First-principles data

| compound | space group | experimental value | functional | compression modulus [GPa] |
|---|---|---|---|---|
| TiPd<sub>3</sub>Zn<sub>2</sub> | P4/mmm | - | GGA-PBEsol | 168 |
| Cd2ZnSe2Te | I-4m2 | - | PET-OMat-S (machine-learned potential) | 44 |
| TaNb<sub>4</sub>N<sub>5</sub> | P-6m2 | - | HSE | 357 |
| V<sub>2</sub>CoC | R3m | - | PET-OMat-S (machine-learned potential) | 199 |
| ScAlO<sub>3</sub> | R3c | ScAlO3 (orthorhombic perovskite, Pnma): bulk modulus = 232 GPa (298 K) | GGA-PBEsol | 190 |
| W<sub>2</sub>NbC<sub>2</sub>Si | Cm | - | GGA-PBEsol | 250 |
| LaInTe<sub>2</sub> | Amm2 | - | DFT-LDA | 58 |
| NaLiBe<sub>2</sub>P<sub>2</sub> | P-3m1 | - | GGA-PBEsol | 55 |